Calculated properties

| Crystal | Symmetry | System | Method | Electron affinity χ [eV] |
|---|---|---|---|---|
| BiSb | R3m | (11-20) surface, 8.8 Å film | PBE+D3(BJ) | 4.16 |